film of rhombohedral MoS2 (0001) on ScCl3 (0001); r2SCAN+rVV10 with HSE06 band edges; band offset VBM(MoS2) − VBM(ScCl3) 3.20 eV; band offset CBM(MoS2) − CBM(ScCl3) -0.540 eV
film of TaON (100) on HfO2 (001) (Pbca), coincidence cell 3; r2SCAN+rVV10 with HSE06 band edges; band offset VBM(TaON) − VBM(HfO2) 1.38 eV; band offset CBM(TaON) − CBM(HfO2) -1.55 eV
film of NaBr (100) on cubic CdS (100); r2SCAN+rVV10 with HSE06 band edges; band offset VBM(NaBr) − VBM(CdS) -1.39 eV; band offset CBM(NaBr) − CBM(CdS) 1.84 eV
P21/m PbTi3O7(001) on F-43m BP(111)A, fit 2; r2SCAN+rVV10 with HSE06 band edges; band offset VBM(PbTi3O7) − VBM(BP) -1.85 eV; band offset CBM(PbTi3O7) − CBM(BP) -0.511 eV
film of PrOI (001) on Ge (100), coincidence cell 3; r2SCAN+rVV10 with HSE06 band edges (remark: 4f levels left out); band offset VBM(PrOI) − VBM(Ge) -2.54 eV; band offset CBM(PrOI) − CBM(Ge) 1.11 eV
I41/amd ScVO4(100) on R-3m RbErO2(0001); r2SCAN+rVV10 with HSE06 band edges (remark: 4f levels left out); band offset VBM(ScVO4) − VBM(RbErO2) -3.15 eV; band offset CBM(ScVO4) − CBM(RbErO2) -4.10 eV
I-42d AgGaTe2(103) on C2/m AlNbO4(001), fit 2; r2SCAN+rVV10 with HSE06 band edges; band offset VBM(AgGaTe2) − VBM(AlNbO4) 3.52 eV; band offset CBM(AgGaTe2) − CBM(AlNbO4) -0.533 eV
film of CuAlTe2 (110) on SrN6 (011); r2SCAN+rVV10 with HSE06 band edges; band offset VBM(CuAlTe2) − VBM(SrN6) 2.76 eV; band offset CBM(CuAlTe2) − CBM(SrN6) -0.0441 eV
film of SrZn2P2 (0001) on SrF2 (111); r2SCAN+rVV10 with HSE06 band edges; band offset VBM(SrZn2P2) − VBM(SrF2) 5.82 eV; band offset CBM(SrZn2P2) − CBM(SrF2) -1.80 eV
film of Ta3N5 (001) on CaSnF6 (01-12); r2SCAN+rVV10 with HSE06 band edges; band offset VBM(Ta3N5) − VBM(CaSnF6) 5.89 eV; band offset CBM(Ta3N5) − CBM(CaSnF6) 0.156 eV
film of LaOCl (001) on SnO2 (110); r2SCAN+rVV10 with HSE06 band edges; band offset VBM(LaOCl) − VBM(SnO2) 0.314 eV; band offset CBM(LaOCl) − CBM(SnO2) 3.06 eV
film of Ba2MgWO6 (100) on SrBi2Ta2O9 (100); r2SCAN+rVV10 with HSE06 band edges; band offset VBM(Ba2MgWO6) − VBM(SrBi2Ta2O9) -0.0556 eV; band offset CBM(Ba2MgWO6) − CBM(SrBi2Ta2O9) 0.498 eV
film of K3As (10-10) on K2PtCl6 (111); r2SCAN+rVV10 with HSE06 band edges; band offset VBM(K3As) − VBM(K2PtCl6) 2.15 eV; band offset CBM(K3As) − CBM(K2PtCl6) -0.0465 eV
film of hexagonal MoTe2 (0001) on MgCl2 (0001); r2SCAN+rVV10 with HSE06 band edges; band offset VBM(MoTe2) − VBM(MgCl2) 3.89 eV; band offset CBM(MoTe2) − CBM(MgCl2) -1.90 eV
Fm-3m PbS(100) on Pm-3m SrZrO3(100), fit 3; r2SCAN+rVV10 with HSE06 band edges; band offset VBM(PbS) − VBM(SrZrO3) 2.30 eV; band offset CBM(PbS) − CBM(SrZrO3) -2.10 eV
Pnma Ca2GeO4(100) on Pnma Ca2SiO4(100); r2SCAN+rVV10 with HSE06 band edges; band offset VBM(Ca2GeO4) − VBM(Ca2SiO4) -0.156 eV; band offset CBM(Ca2GeO4) − CBM(Ca2SiO4) -0.633 eV
film of trigonal GeO2 (01-11) on Ho2O3 (100), coincidence cell 2; r2SCAN+rVV10 with HSE06 band edges (remark: 4f levels left out); band offset VBM(GeO2) − VBM(Ho2O3) -2.75 eV; band offset CBM(GeO2) − CBM(Ho2O3) -2.86 eV
film of cubic CdS (100) on GaAs (100), coincidence cell 2; r2SCAN+rVV10 with HSE06 band edges; band offset VBM(CdS) − VBM(GaAs) -1.19 eV; band offset CBM(CdS) − CBM(GaAs) -0.389 eV
film of Cu2MgSiS4 (110) on SnO2 (100); r2SCAN+rVV10 with HSE06 band edges; band offset VBM(Cu2MgSiS4) − VBM(SnO2) 2.68 eV; band offset CBM(Cu2MgSiS4) − CBM(SnO2) 2.94 eV
R-3m GeSb2Te4(0001) on Fm-3m SrF2(111); r2SCAN+rVV10 with HSE06 band edges; band offset VBM(GeSb2Te4) − VBM(SrF2) 4.81 eV; band offset CBM(GeSb2Te4) − CBM(SrF2) -4.03 eV
film of ZrSiO4 (100) on Gd3BiO3 (001); r2SCAN+rVV10 with HSE06 band edges (remark: 4f levels left out); band offset VBM(ZrSiO4) − VBM(Gd3BiO3) -5.81 eV; band offset CBM(ZrSiO4) − CBM(Gd3BiO3) 0.0584 eV
film of MgF2 (101) on MoSe2 (0001); r2SCAN+rVV10 with HSE06 band edges; band offset VBM(MgF2) − VBM(MoSe2) -5.22 eV; band offset CBM(MgF2) − CBM(MoSe2) 3.01 eV
film of Sr2NBr (10-14) on Cu2ZnSiS4 (010); r2SCAN+rVV10 with HSE06 band edges; band offset VBM(Sr2NBr) − VBM(Cu2ZnSiS4) 0.680 eV; band offset CBM(Sr2NBr) − CBM(Cu2ZnSiS4) 0.858 eV
film of hexagonal BN (0001) on trigonal La2O3 (0001), coincidence cell 2; r2SCAN+rVV10 with HSE06 band edges; band offset VBM(BN) − VBM(La2O3) -0.0290 eV; band offset CBM(BN) − CBM(La2O3) 0.214 eV
film of BaS3 (100) on rhombohedral Al2O3 (0001); r2SCAN+rVV10 with HSE06 band edges; band offset VBM(BaS3) − VBM(Al2O3) 3.76 eV; band offset CBM(BaS3) − CBM(Al2O3) -1.99 eV
film of Ge (110) on Ba2MgWO6 (110), coincidence cell 2; r2SCAN+rVV10 with HSE06 band edges; band offset VBM(Ge) − VBM(Ba2MgWO6) 4.13 eV; band offset CBM(Ge) − CBM(Ba2MgWO6) 0.510 eV
film of InSbS3 (001) on Ag2BaGeS4 (110); r2SCAN+rVV10 with HSE06 band edges; band offset VBM(InSbS3) − VBM(Ag2BaGeS4) -1.66 eV; band offset CBM(InSbS3) − CBM(Ag2BaGeS4) -1.13 eV
film of LiI (100) on hexagonal MoTe2 (0001); r2SCAN+rVV10 with HSE06 band edges; band offset VBM(LiI) − VBM(MoTe2) -1.04 eV; band offset CBM(LiI) − CBM(MoTe2) 2.72 eV
P-31m CdAs2O6(10-12) on P42/mnm SnO2(100); r2SCAN+rVV10 with HSE06 band edges; band offset VBM(CdAs2O6) − VBM(SnO2) 0.299 eV; band offset CBM(CdAs2O6) − CBM(SnO2) 1.67 eV
film of Al2TiO5 (010) on InSe (0001) (P-6m2); r2SCAN+rVV10 with HSE06 band edges; band offset VBM(Al2TiO5) − VBM(InSe) -3.46 eV; band offset CBM(Al2TiO5) − CBM(InSe) 0.159 eV
film of ScAlN2 (010) [wurtzite (10-10)] on AlF3 (01-12), coincidence cell 3; r2SCAN+rVV10 with HSE06 band edges; band offset VBM(ScAlN2) − VBM(AlF3) 7.80 eV; band offset CBM(ScAlN2) − CBM(AlF3) 1.26 eV
Pnma NdScO3(001) on Fd-3m Si(100), fit 3; r2SCAN+rVV10 with HSE06 band edges (remark: 4f levels left out); band offset VBM(NdScO3) − VBM(Si) -3.79 eV; band offset CBM(NdScO3) − CBM(Si) 1.21 eV